{"formula": "SbB2N3", "sg": "R-3c", "xc": "rev-vdW-DF2", "lowest q = 0 optical phonon frequency ν_opt (minus sign if imaginary) [cm⁻¹]": -225.1}
{"formula": "CsCl-type AlIr", "case": "4 GPa", "xc": "optB88-vdW", "cell volume per atom [Å^3/atom]": 13.7}
{"formula": "NbTiHfN₃", "sg": "I4mm", "case": "(110) biaxial strain, ε = +3%", "xc": "PET-OMat-S (machine-learned potential)", "cell volume per atom [Å^3/atom]": 11.4}
{"formula": "Al₃ScC₃", "sg": "P6₃/mmc", "xc": "r²SCAN", "lowest q = 0 optical phonon frequency ν_opt (minus sign if imaginary) [cm⁻¹]": 58.75}
{"formula": "NiRh", "sg": "R3̄m", "xc": "SevenNet-0 (machine-learned potential)", "cell volume per atom [Å^3/atom]": 12.7}
{"formula": "zinc-blende CuCl", "sg": "F-43m", "case": "+1.5% biaxial strain in the (110) plane, other dimensions held", "xc": "PBEsol", "strain energy per atom [meV atom⁻¹]": 3.111, "mean biaxial stress (tension positive) [GPa]": 1.748}
{"formula": "AsNbSe₄", "case": "freestanding sheet", "xc": "r²SCAN", "remark": "doubtful", "workfunction [eV]": 5.35}
{"formula": "PdBi₂", "sg": "I4/mmm", "case": "(001) biaxial strain, ε = -1.2%", "xc": "PBE+D3(BJ)", "cell length a [angstrom]": 3.334, "lattice parameter c [angstrom]": 12.88, "mass density [g/cm³]": 12.17, "mean nearest-neighbour distance [angstrom]": 2.963, "min. Pd–1NN distance [angstrom]": 2.963, "longest Pd–neighbour distance in the first coordination sphere [angstrom]": 2.963, "observed": "unstrained PdBi2 (β, I4/mmm): a = 3.362, c = 12.983 Å, density 11.87 g/cm³ (X-ray density)"}
{"formula": "Cu₃CdO₄", "sg": "P3m1", "xc": "HSE06", "calculated band gap [eV]": 0.00}
{"formula": "rock-salt TaC", "xc": "PBEsol", "N(E) within ~0.2 eV of EF [states/eV per atom]": 0.314, "avg. Fermi velocity vF [10⁵ m/s]": 9.614}
{"formula": "VHfSe₄", "case": "freestanding sheet", "xc": "HSE06", "calculated band gap [eV]": 0.00}
{"formula": "ZrHfCo₄Si₄", "sg": "P4/mmm", "case": "+2.4% strain applied along the [110] axis", "xc": "r²SCAN", "mean transverse strain ε_trans [%]": -0.541}
{"formula": "VZrSr₂O₆", "sg": "P4/mmm", "case": "(001) plane strained biaxially by +4.5%, remaining dimensions unchanged", "xc": "PET-OMat-S (machine-learned potential)", "strain energy per atom [meV atom⁻¹]": 55.84, "mean biaxial stress (tension positive) [GPa]": 13.19}
{"formula": "NbRuPb₂O₆", "sg": "P4/mbm", "xc": "LDA", "magnetic moment per atom [μ_B/atom]": 0.06}
{"formula": "rock-salt PbSe", "sg": "Fm3̄m", "case": "R3m symmetry prior to optimization", "xc": "GW (G0W0 from PBE)", "calculated band gap [eV]": 0.67, "observed": "band gap 0.26 eV (NaCl type, at L)"}
{"formula": "FeBiO₃", "sg": "R3c", "xc": "r²SCAN", "remark": "not the ground state", "magnetic moment per atom [μ_B/atom]": 0.94, "observed": "FeBiO3 (perovskite): saturation moment per atom 0.01 μB (in a saturating field, 5 K, weak ferromagnetism of canted antiferromagnet, epitaxial film, SQUID magnetometry)"}